DFT results

SiH3CH3* → SiH2CH3* + H* step on Si-terminated t-MoSi2(112) at a (CH3)3CN precoverage of 2.4 nm⁻², cell cross-section 1.65 nm^2 by rev-vdW-DF2 => TS Si···H distance (bond cleavage) 1.73 Å, ν‡ (magnitude of the imaginary frequency, fixed slab) 566 cm^-1, net atomic Bader charges summed over the adsorbate in the transition state -0.27 e, ΔZPE‡ (forward) -0.09 eV